Calculated properties

formula & symmetry & system & method & remark & result \\
\hline
heavily doped CdTe (F-43m) with 1.56% substitution of Cd by Na ([Na] = 2.3×10²⁰ cm⁻³) & - & ordered neutral dopants, r2SCAN+rVV10 lattice parameters of the pristine host, spin-orbit coupling neglected & TASK on r2SCAN geometries & not checked against measurements & E$_{VBM}$ − E$_{F}$ of the pure host at equal hole concentration with a homogeneous compensating background charge 0.081 eV \\
zinc-blende ZnTe & - & tellurium vacancies, defects of charge +2 at 1 × 10²⁰ cm⁻³, no scattering by free electrons or holes & PBEsol (partly with r2SCAN force constants) + T-matrix and Boltzmann transport & the same calculation in r2SCAN missed its lab check on dopants that give free carriers; the defect's scattering is probably a little low; a lower structure may have been missed; this charge state may not be the stable one & κ$_{ph}$ at T = 200 K 8.38 W/mK; κ$_{ph}$ at T = 400 K 5.48 W/mK; κ$_{ph}$ at T = 600 K 4.11 W/mK \\
an O vacancy near the interface of Al-doped HfO2/SiO2 on Si(001) & - & 0.8 Å into the amorphous SiO2 from interface 2, the first interface of SiO2 with HfO2, total charge 0, reaction: Si-Si + HF → Si-F + H-Si & HSE06 + transition-state theory with a kT/h prefactor & one path at one site in one model; may include a change elsewhere in the stack; not checked against measurements & lg(k$_{f}$/s⁻¹), ZPE-corrected, at 125 °C 2.9; lg(k$_{f}$/s⁻¹), ZPE-corrected, at 400 °C 7.2; common logarithm of the zero-point-corrected back-reaction rate in s⁻¹ at 125 °C -15.7; common logarithm of the zero-point-corrected back-reaction rate in s⁻¹ at 400 °C -3.8 \\
amorphous multicomponent oxide with In, Ga and Zn cations in a mole ratio of 10:1:1 & - & O atom (of a hydroxyl; neighbours In at 2.25 Å (which has 6 O), In at 2.27 Å (6 O), In at 2.28 Å (6 O); H at 0.983 Å; 0.98 Å from the defect) at interstitial H (charge +1; as a hydroxyl; nearest metals In at 2.8 Å, In at 2.9 Å, In at 2.9 Å, In at 3.0 Å and In at 3.0 Å), broadening of 1 eV, energy axis shifted so the ZnO peak matches experiment & r2SCAN with a full core hole & such values missed their lab check; a learned potential made the glass; includes a lasting rearrangement of the glass & leading-edge position of the O K-edge XAS at σ$_{abs}$ = 0.25 Mb 533.37 eV; O K-edge XAS centroid (528–548 eV) 539.42 eV; E$_{peak}$ (O K-edge XAS, peak 1 of 3) 534.8 eV; O K-edge absorption peak energy (2nd of 3 peaks) 537.9 eV; energy position of peak 3 of 3 in the O K-edge absorption spectrum 543.4 eV \\
4H-SiC & - & Ag$_\text{Si}$ center, 4H polytype, charge -1, spin 1, on the hexagonal site of Si, about C3v symmetry, nucleus: Si with 4 C at 1.81 to 1.90 Å, 3.31 Å from the atom with the most spin, mean of 3 alike & HSE06 & the isotropic part lacks core polarization & weakest principal silicon-29 hyperfine coupling -3.67 MHz; intermediate-magnitude principal value of the ²⁹Si hyperfine tensor -3.91 MHz; largest-magnitude principal value of the ²⁹Si hyperfine tensor -5.18 MHz \\
gaseous Ga(py)I3 & - & of the crystal in space group P$\bar{1}$, Z = 2 (primitive cell) & rev-vdW-DF2 & - & minimum harmonic wave number 7 cm-1 \\
SiO$_{2}$ & P4$_{1}$2$_{1}$2 & brittle cleavage parallel to the (101) crystallographic plane, α-cristobalite structure, cut between atomic planes 0.43 Å apart, with O outermost on both sides & HSE06 on r2SCAN geometries & not checked against measurements; may depend on the slab's thickness; the slab may have begun to change phase, so it may depend on the thickness; the clean faces are a reconstruction, which may need heat to form & relaxed cleavage energy (sum over both faces, 1×1 cell) 1.697 J/m^2 \\
zinc-blende GaAs & F-43m & Rh on Ga's site, charge +2 & r²SCAN & such values missed their lab check; one k-point can split like atoms by about 0.3 eV & mean As 3d BE shift vs. defect-free bulk in the initial-state approximation (3 atoms 2.4 Å from the defect centre, lower-valued of 2 groups at this distance) 0.84 eV; As 3d BE shift vs. defect-free bulk in the initial-state approximation (single atom 2.4 Å from the defect centre, higher-valued of 2 environments at this distance) 0.91 eV \\
Cl elimination from adsorbed SiH$_{3}$Cl to adsorbed SiH$_{3}$ on Si-terminated RhSi(011) (MnP-type, lattice axes b < a < c) carrying 10.1 F/nm² & - & surface cell area 1.58 nm² & rev-vdW-DF2 & this method missed its lab check on clean surfaces' barriers; the layer has a lower arrangement that the search missed; the barrier may be too high, as the path starts above the reactants' lowest state; the surface itself rearranges; counts from the reactant's rearranged layer; the top may be too high, as its layer is in a higher form than the reactant's; may include a further rebuilding of the surface; a lower path, on which other bonds change too, may exist; DFT didn't follow the whole path; it binds differently on the clean surface; the clean surface's value is doubtful & change in transition-state energy from the clean surface, with both energies relative to the gas 3.47 eV \\
zinc-blende ZnS & F-43m & Cl on S's site next to interstitial H, charge 0, C2v symmetry & r²SCAN & - & mean H–Zn distance over 2 neighbors of the defect H atom in a 64-site cell with one k-point 1.696 angstrom; mean Cl–Zn distance over 2 neighbors of the defect Cl atom in a 64-site cell with one k-point 2.354 angstrom; total spin magnetic moment 0 μB \\
CO/H-diamond(111) adsorption system (one H per top C atom) & - & molecular adsorbate, areal density 1.14 nm⁻² & r2SCAN+rVV10 & - & Bader net charge on the adsorbed molecule or its fragments -0.01 e; adsorption-induced vacuum level shift -0.01 eV \\
SiH$_{2}$Cl$_{2}$ on AlN(10$\bar{1}$0) where each outermost Al holds one NH$_{2}$ and each outermost N holds one H & - & molecular adsorbate, areal density 1.08 nm⁻² & ωB97M-V//r2SCAN+rVV10 & not checked against measurements; partly dissociated, with a bond stretched by over 18% & E$_{ad}$ (negative values indicate attraction to the surface) -1.01 eV \\
amorphous In-Zn oxide (In:Zn = 5:1) & - & O atom (bonded to 4 In at 2.12 to 2.24 Å), defect-free, quenched sample 5 & r2SCAN with semicore states & such values missed their lab check; a learned potential made the glass & ¹⁷O quadrupolar coupling constant C_Q 2.45 MHz \\
zircon-type ZrSiO$_{4}$ & - & N$_\text{O}$ center, charge +2, spin 1/2, about C1 symmetry, nucleus: Si with 4 O at 1.60 to 1.78 Å, 2.58 Å from the atom with the most spin & r2SCAN on HSE06 geometries & a lower, rearranged state exists & N↑ − N↓ in the atom's Voronoi cell 0.011 electrons \\
amorphous In-Ga-Zn oxide (In:Ga:Zn = 2:1:3) & - & In atom (bonded to 5 O at 2.05 to 2.22 Å), defect-free, quenched sample 5 & r2SCAN with semicore states & such values missed their lab check, which had only other elements; a learned potential made the glass & ¹¹⁵In quadrupole coupling C_Q (eQV_zz/h) 258 MHz \\
amorphous multicomponent oxide with In, Ga and Zn cations in a mole ratio of 3:1:1 & - & O atom (bonded to 3 In and 1 Ga; 3.33 Å from the defect) at an O vacancy (charge +2; the missing O was bonded to 4 In; nearest metals In at 2.2 Å, In at 2.4 Å, In at 2.5 Å, In at 2.8 Å and Zn at 3.3 Å) & LAK on r2SCAN geometries & such values missed their lab check; a learned potential made the glass; includes a lasting rearrangement of the glass; the sign means little, as η is near 1 & ¹⁷O quadrupolar coupling constant C_Q 1.76 MHz \\
amorphous multicomponent oxide with In, Ga and Zn cations in a mole ratio of 2:3:1 & - & O atom (neighbours Ga at 1.83 Å (which has 4 O), Zn at 1.96 Å (4 O), In at 2.13 Å (6 O); 2.18 Å from the defect) at an O vacancy holding one H (charge +1; as H on metal; the missing O was bonded to 1 In, 2 Ga and 1 Zn; nearest metals Ga at 2.0 Å, Zn at 2.1 Å, In at 2.3 Å, Ga at 2.4 Å and Ga at 3.4 Å) & r²SCAN & not checked against measurements; a learned potential made the glass; includes a lasting rearrangement of the glass; without the cell's charged background, about 0.2 eV higher per unit of positive charge; with the core hole its sign may differ & initial-state ΔBE(O 1s) vs. the O mean in the defect-free film -0.22 eV; initial-state ΔBE(O 1s) vs. the same atom without the defect 0.32 eV \\
amorphous indium-zinc oxide (1:2 In:Zn) & - & O atom (of a hydroxyl; neighbours In at 2.10 Å (which has 6 O), Zn at 2.11 Å (4 O), Zn at 2.43 Å (5 O); H at 0.968 Å; 0.97 Å from the defect) at interstitial H (charge +1; as a hydroxyl; nearest metals Zn at 2.5 Å, In at 2.6 Å, Zn at 2.6 Å, Zn at 2.6 Å and In at 3.0 Å), broadening of 1 eV, energy axis shifted so the ZnO peak matches experiment & r2SCAN with half a core hole & such values missed their lab check; a learned potential made the glass; includes a lasting rearrangement of the glass & leading-edge position of the O K-edge XAS at σ$_{abs}$ = 0.25 Mb 533.31 eV; O K-edge XAS centroid (528–548 eV) 539.93 eV; E$_{peak}$ (O K-edge XAS, peak 1 of 3) 536.4 eV; O K-edge absorption peak energy (2nd of 3 peaks) 539.1 eV; energy position of peak 3 of 3 in the O K-edge absorption spectrum 542.2 eV \\
diffusion of the substitutional Cu–Ru-vacancy pair along the Σ3 (111)[1$\bar{1}$0] STGB of CsCl-type RuAl & - & - & PBEsol & not checked against measurements & migration barrier along [1$\bar{1}$0] 2.71 eV; migration barrier along [11$\bar{2}$] 2.71 eV; minimum migration barrier over directions, relative to the bulk value 0.36 eV; migration barrier in the easiest direction minus the bulk's, plus the segregation energy -0.59 eV \\
the gas-phase reaction Ru(C2H5)Cp(CO)2 + C6H5OH → Ru(OC6H5)Cp(CO)2 + C2H6 & - & second reactant: a molecular model of a phenolic hydroxyl; surface modeled: an oxidised carbon mask, or a resist & transition-state theory with Eckart tunneling on PW6B95-D3(BJ)//ωB97X-D3(BJ) & not checked against measurements & log₁₀ of the second-order rate constant (cm³ molecule⁻¹ s⁻¹) in the infinite-pressure limit at 100 °C -35.2; log₁₀ of the second-order rate constant (cm³ molecule⁻¹ s⁻¹) in the infinite-pressure limit at 200 °C -31.2; log₁₀ of the second-order rate constant (cm³ molecule⁻¹ s⁻¹) in the infinite-pressure limit at 300 °C -28.5; log₁₀ of the second-order rate constant (cm³ molecule⁻¹ s⁻¹) in the infinite-pressure limit at 400 °C -26.6 \\
clean β-Ga$_{2}$O$_{3}$(010) & - & reaction Ga* + Al(C2H5)3(g) → [1 Al in Ga's place]* + Ga(C2H5)3(g) at a top Ga atom (originally bonded to 3 O), 1.37 nm² surface cell & rev-vdW-DF2//r2SCAN+rVV10 & not checked against measurements; the surface is metastable, as it has a lower form & reaction energy ΔE of the surface conversion -2.32 eV \\
gaseous AlMe2(iBu) & - & name: isobutyldimethylaluminium & G0W0@ωB97X-D3(BJ)//ωB97X-D3(BJ) & not checked against measurements & ionisation energy of occupied level 8, counted from the highest, degenerate levels grouped 13.6 eV; ionisation energy of occupied level 9, counted from the highest, degenerate levels grouped 13.8 eV; ionisation energy of occupied level 10, counted from the highest, degenerate levels grouped 14.5 eV; ionisation energy of occupied level 11, counted from the highest, degenerate levels grouped 15.0 eV; ionisation energy of occupied level 12, counted from the highest, degenerate levels grouped 15.8 eV; ionisation energy of occupied level 13, counted from the highest, degenerate levels grouped 18.6 eV \\
Ta substituting for Ni at the Σ3 (112)[1$\bar{1}$0] symmetric tilt grain boundary in NiAl with the CsCl structure & - & Ni substitutional site, 1.3 Å off the boundary plane, 1 solute/0.80 nm² & r²SCAN & not checked against measurements & energy change on moving the solute from a substitutional site in bulk NiAl to the segregation site -0.56 eV \\
an extra Ni atom in amorphous LaAlO3 & - & charge 0, mean over cells' lowest sites & r²SCAN & a learned potential made the glass & Bader partial charge of nickel 0.05 e; net spin moment 0.0 μB \\